With DFT (PBEsol), we obtain for a neutral missing nickel atom (site 2 of 8) in gamma-Ni$_{31}$Si$_{12}$ (43-atom host supercell) a density of states within about 0.4 eV of the Fermi level of 0.678 states/eV per atom.